DFT results

With rev-vdW-DF2, we obtain for O2 adsorbed on Rh(111) precovered with 1.9 (EtCp) per nm² (1.57 nm² cell) a minimum bond length from adsorbed-species oxygen to surface rhodium of 1.99 Å and an intramolecular O–O bond length of the adsorbed species of 1.45 Å.